Computed values

Compound  Symmetry  Case  Theory  Remark  Result
hexafluorobutadiene adsorbed on Si(110), with one H on each top Si atom  -  coverage 0.80 per nm², intact  ωB97M-V//r²SCAN+rVV10  not checked against measurements  adsorption energy (negative if bound) -0.36 eV
pristine AlN(112̄0)  -  neutral Y atom on Al's site, 1.07 nm² cell  RPBE//r²SCAN+rVV10  r2SCAN+rVV10 missed its lab check  segregation energy from the fifth atomic layer to the top atomic layer (negative if favourable) -2.52 eV; segregation energy from the fifth atomic layer to the second atomic layer (negative if favourable) -0.39 eV; segregation energy from the fifth atomic layer to the third atomic layer (negative if favourable) -0.21 eV; segregation energy from the fifth atomic layer to the fourth atomic layer (negative if favourable) 0.02 eV
CCHCHCCCO adsorbate on Mo(111)  -  -  rev-vdW-DF2  this method missed its lab check  formation energy E_f with respect to gaseous CH₄, H₂O and H₂ 5.18 eV
reaction Ru(C₂H₅)Cl₃* + H* → RuCl₃* + C₂H₆* on the Ru(0001) surface  -  -  harmonic transition-state theory on RPBE//rev-vdW-DF2  only an estimate, as no saddle converged; further bonds break past the saddle  log10(kf/s⁻¹) at 200 °C, per site at unit coverages 6.3; log10(kf/s⁻¹) at 300 °C, per site at unit coverages 7.7; log10(kf/s⁻¹) at 400 °C, per site at unit coverages 8.6; log10 of the reverse rate constant in s⁻¹ at 300 °C, per site at unit coverages 7.6
non-crystalline In₂O₃  -  O atom (neighbours In at 2.13 Å (which has 5 O), In at 2.15 Å (6 O), In at 2.51 Å (6 O), In at 2.54 Å (6 O); 1.97 Å from the defect) at an O vacancy (charge +2; the missing O was bonded to 4 In; nearest metals In at 2.0 Å, In at 2.4 Å, In at 2.5 Å, In at 2.7 Å and In at 3.2 Å)  LAK on r²SCAN geometries  such values missed their lab check; a learned potential made the glass; includes a lasting rearrangement of the glass  ¹⁷O quadrupolar coupling constant C_Q -1.39 MHz; asymmetry parameter of the nuclear quadrupole interaction 0.88
hydroxylated monoclinic HfO2(-111), with 2.3 terminal OH and 2.3 bridging OH per nm²  -  N atom (bonded to 2 H and C, and to Hf of the surface; donating an H bond to O) of intact adsorbed aniline, coverage 0.76 per nm²  r²SCAN+rVV10  -  length of the shortest nitrogen–hydrogen bond 1.02 Å; longest N–H bond length 1.03 Å; N–C bond length 1.42 Å; N–Hf(surf) bond length 2.41 Å; H-to-acceptor separation in the H bond donated to oxygen 1.93 Å; vertical offset Δz from the highest non-H atom of the pre-adsorption surface 0.5 Å
the reaction HN(CH3)2* → N(CH3)2* + H* on W(110)  -  -  harmonic transition-state theory on RPBE//rev-vdW-DF2  -  log10(kf/s⁻¹) at 200 °C 6.2; log10(kf/s⁻¹) at 300 °C 7.5; log10(kf/s⁻¹) at 400 °C 8.4; log10 of the reverse rate constant in s⁻¹ at 300 °C, per site at unit coverages 2.0; reactive sticking coefficient at 300 °C (log10) -5.3
monoclinic ZrO₂  -  S atom occupying an O lattice site, on the O site with 3 Zr neighbours at a mean 2.09 Å, net spin 0 μB at charge +4 and 1 μB at charge +3  DD-r²SCAN  it has rearranged away from the named sites; one charge is never the lowest (negative U)  mass-weighted displacement ΔQ between charge states +4 and +3 5.03 amu^½ Å; largest single-atom relaxation between charge states +4 and +3 0.62 Å
adsorbed CH₂ on the aluminum-terminated (001) surface of θ-phase CuAl₂ already carrying 8.2 CH₃ per square nanometer  -  1.46 nm² cell  rev-vdW-DF2  the surface itself rearranges; the layer rearranges into a higher form than its reference, and a lower one may exist  net charge of the adsorbed species by Bader analysis -1.40 e; work function shift upon adsorption 0.06 eV; maximum harmonic vibrational wavenumber of the adsorbate 3082 cm⁻¹
bare anatase TiO2(101)  -  ordered monolayer of the thiol C2H6S (R-SH → RS* + H*, R = ethyl, H* on a surface anion), 3.45 molecules per nm², 2 per cell  r²SCAN+rVV10 on rev-vdW-DF2 geometries  this kind of calculation missed its lab check; such changes were mostly too negative; protons moved, so the layer isn't quite the equation's product  WF shift vs. uncoated substrate (flat-band vacuum-level step) -1.60 eV
rutile SnO2  P42/mnm  Si on Sn's site, charge +1, spin 1/2, about C2v symmetry, nucleus: O with 1 Si at 1.82 Å and 2 Sn at 2.12 to 2.14 Å, 2.64 Å from the atom with the most spin, mean of 4 alike  PBEsol on HSE06 geometries  -  ¹⁷O isotropic hyperfine coupling constant -2.13 MHz; ¹⁷O axial hyperfine parameter b with A∥ = a + 2b -8.77 MHz; ¹⁷O CQ 5.48 MHz; Voronoi spin population of the atom 0.054 electrons
gaseous Fe(guan)2  -  guan: N,N'-diisopropyl-2-dimethylamidoguanidinato  r²SCAN-D4//PBE0-D3(BJ)  -  triplet energy relative to the quintet 21.7 kJ mol⁻¹
porous organosilicate glass (SiCOH) with two methyl groups to three Si (modelled as Si27C18O45H54)  -  reaction Si-O + HCl → Si-Cl + H-O of one molecule with one Si-O bond, at one 1.62 Å bond picked as typical, with the attacked Si bonded to 3 O and 1 C, and the leaving O to 2 Si at an angle of 141° to the bond, in the product  r²SCAN+rVV10  the glass is a bond-switching model  Si–O distance for the scissile bond (attacked to departing atom) 3.43 Å; d(Si–Cl) between the attacked atom and the Cl from the molecule 2.04 Å; interatomic distance between the reacting molecule's Cl and the migrating H 2.93 Å; O···H distance (leaving atom to transferred atom) 0.97 Å
gaseous GeEtCl⁺  -  doublet, cation of: chloro(ethyl)germanium  ωB97X-D3(BJ)  -  Hirshfeld partial charge on germanium 0.69 e; Hirshfeld partial charge on the ethyl (Et) ligand 0.28 e; Hirshfeld partial charge on chlorine 0.03 e; Hirshfeld atomic spin population of germanium 0.51; spin population (Hirshfeld) of the ethyl fragment 0.38; Hirshfeld atomic spin population of chlorine 0.10
rock-salt YS  Fm-3m  r2SCAN structure  r²SCAN + Boltzmann transport with a constant mean free path  this method missed its lab check  low-field ordinary Hall constant at 295 K (positive if hole-like) -2.10 ×10⁻¹⁰ m³/C
4H-SiC  -  Pd atom occupying a C lattice site, 4H polytype, hexagonal (h) C site, charge +2  DFT (PBEsol)  from a small supercell, whose images affect the defect strongly  on-site force constant of Pd along the softest direction 16.8 eV/Å²; on-site IFC of Pd (intermediate axis) 16.8 eV/Å²; on-site force constant of Pd along the stiffest direction 17.5 eV/Å²